First-principles data

Q: What does MACE-MPA-0 (machine-learned potential) give for Rb2KAu3Bi2 (R-3m, rhombohedral) (at 2 GPa)?
A: The frequency of the lowest Γ-point optical mode (negative values denote imaginary frequencies) is 19.91 1/cm.

Task: estimate the HSE06 result for La2Y4SnSiC2 (I4/mmm, tetragonal).
Answer: average DOS within approximately ±0.4 eV of the Fermi level 0.399 states/eV per atom, arithmetic mean of the Voigt and Reuss shear moduli 58.68 GPa, Young's modulus (Voigt–Reuss–Hill average) 141.4 GPa, maximum zone-centre vibrational frequency of the computational cell 476.6 1/cm, Poisson's ratio ν_H in the Hill approximation 0.205 and isotropic aggregate V_P 5.378 km s⁻¹